First-principles data

A sheet of PSe2Ti2 (R-3m, #166) (2 layers thick) was studied in HSE06+D3(BJ), where its electron work function equals 5.35 eV.
Sn substituting for As in BaTiAs2O8 (P-3) (1 in 6) was studied in r2SCAN+D3(BJ)-ATM, where its net spin magnetization integrated over the cell equals 1 μB and its max. atomic spin moment ms equals 0.611 μB.
Within r2SCAN+rVV10+SOC, P_Se in Pb4SSe2Te (Cmmm, #65) (1-in-8 replacement) (remark: doubtful: it includes the strain energy of another functional's geometry) is found to have a substitutional energy of 1.88 eV.
Within PET-OMat-S (machine-learned potential), Cr2RuV3 (P4/mmm, #123) is found to have a cell volume per atom of 12.8 Å3/atom.
In_Mn in GaGeMn (P4/nmm, #129) (1-in-8 replacement) was studied in r2SCAN, where its lattice constant a equals 4.106 Å, its c lattice constant equals 5.936 Å, its average of the 12 shortest interatomic distances from the doping site equals 2.845 Å and its relative change in volume per atom equals 4.671 %.
A neutral Bi vacancy in Cs5CuBi2 (R-3m) (32-atom cell, from the pure elements) was studied in PBEsol, where its formation enthalpy equals 2.93 eV.
Pd3AgCu4In4 (P3m1) was studied in AM05, where its calculated Eg equals 0.00 eV.
Within r2SCAN+D3(BJ), a neutral Zr interstitial in Hf4ZrS2Se8 (P3m1) (45-atom cell) (remark: doubtful) is found to have a net spin magnetization integrated over the cell of 0.322 μB and a max. atomic spin moment ms of 0.051 μB.
Within r2SCAN, As_Sn in CdK2Sn (Cmcm, #63) (1-in-8 replacement) (remark: doubtful) is found to have a net spin magnetization integrated over the cell of 0.250 μB and a max. atomic spin moment ms of 0.015 μB.
Within MACE-MPA-0+D3(BJ) (machine-learned potential), FeH6MgRb2 (P-3m1, #164) is found to have a min. optical phonon freq. at Γ (imag. as negative) of 67.88 1/cm.
Within r2SCAN+SOC, neutral C_i in Ca2Ga7Zn (P-4m2, #115) (periodic cell with 30 atoms) is found to have an electronic DOS in a window of about ±0.4 eV centered on the Fermi energy of 0.234 states/eV per atom.
Within rVV10, Hf3S2SeTe3 (P31m, #157) is found to have an E_form of -1.15 eV/atom.
Within PBEsol, Cl_O in OY4 (Pm-3m, #221) (1-in-8 replacement) is found to have an electronic DOS in a window of about ±0.4 eV centered on the Fermi energy of 1.131 states/eV per atom.
The (0 1 0) facet of CoNi2Se4 (C2/m, #12) (film 9.0 angstroms in thickness) was studied in HSE06, where its electronic DOS in a window of about ±0.2 eV centered on the Fermi energy equals 0.247 states/eV per atom.
Fe_Ir (4-fold site) in AlB2Ir5Mg2 (P4/mbm, #127) (1-in-20 replacement) was studied in mBEEF, where its electronic DOS in a window of about ±0.4 eV centered on the Fermi energy equals 0.281 states/eV per atom, its spin polarisation of the electronic states near the Fermi level equals -2.43 %, its net spin magnetization integrated over the cell equals 1.933 μB and its max. atomic spin moment ms equals 2.111 μB.
A neutral Te vacancy in AuInTe2 (Pbcn) (32-atom cell) was studied in rVV10, where its calculated largest energy gap near the Fermi level equals 0.355 eV and its calculated ε(lowest unoccupied) − ε(highest occupied) equals 0.355 eV.
In experiments on AgAlS2 (I-42d), a = 5.707, c = 10.28 Å (chalcopyrite, 298 K). chalcopyrite AgAlS2 (I-42d) was studied in HSE06, where its lattice constant a equals 5.742 Å and its c lattice constant equals 10.39 Å.
Within r2SCAN+rVV10, Pt_Cu in wurtzite-stannite CZGeS (1-in-8 replacement) is found to have a net spin magnetization integrated over the cell of 1 μB and a max. atomic spin moment ms of 0.337 μB.
Within DD-r2SCANH, RbKTeF6 (P3) is found to have a calculated largest energy gap near the Fermi level of 8.650 eV and a calculated ε(lowest unoccupied) − ε(highest occupied) of 8.650 eV.
Hg_Ga (site 2 of 5) in Ga5Rh3 (P-1, #2) (1-in-20 replacement) was studied in MACE-MPA-0 (machine-learned potential), where its substitutional energy equals 1.76 eV.
Within PBEsol, Al2InZr (I-4m2, #119) is found to have an electronic DOS in a window of about ±0.4 eV centered on the Fermi energy of 0.359 states/eV per atom.
Te8VZr3 (R-3m, #166) was studied in HSE06+D3(BJ), where its max. atomic spin moment ms equals 2.033 μB.
Within r2SCAN, Ga2LaSc (Fm-3m, #225) is found to have an electronic DOS in a window of about ±0.2 eV centered on the Fermi energy of 0.467 states/eV per atom and a mean carrier speed at the Fermi energy of 5.110 10⁵ m/s.
LaYZn2In2 (P-3m1) was studied in PBEsol, where its K0 equals 67 GPa.